Sc4RuCo in I422, at 4 GPa by PBEsol -> electronic DOS in a window of about ±0.2 eV centered on the Fermi energy 1.022 states/eV per atom
Ni3Sb in Pm-3m, cubic by WC -> electronic DOS in a window of about ±0.2 eV centered on the Fermi energy 0.895 states/eV per atom, average v_F 2.731 10⁵ m/s, G_H 70.79 GPa, Young's modulus (Voigt–Reuss–Hill average) 188.8 GPa, C11 273.6 GPa, C12 147.0 GPa
PdTiSc2 in P4/mmm, tetragonal by MS2 -> electronic DOS in a window of about ±0.2 eV centered on the Fermi energy 1.188 states/eV per atom, average v_F 2.536 10⁵ m/s
V2ReS6 in Cm by HSE06+D3(BJ) -> electronic DOS in a window of about ±0.2 eV centered on the Fermi energy 0.319 states/eV per atom
VHf2ScC4 in P2/m, monoclinic, with the lattice vectors of ScHf2TaC4 by r2SCAN -> electronic DOS in a window of about ±0.2 eV centered on the Fermi energy 0.179 states/eV per atom
NiNb5 in Cmmm, orthorhombic, under uniaxial strain of -1% in the [001] direction by SOGGA -> electronic DOS in a window of about ±0.2 eV centered on the Fermi energy 1.020 states/eV per atom
Nb3Ru in Cmcm, +1% biaxial strain in the (001) plane by r2SCAN+rVV10 -> electronic DOS in a window of about ±0.2 eV centered on the Fermi energy 0.563 states/eV per atom
PbInAsSe in R3m, on the lattice of CdInAsSe by LAK -> electronic DOS in a window of about ±0.2 eV centered on the Fermi energy 0.099 states/eV per atom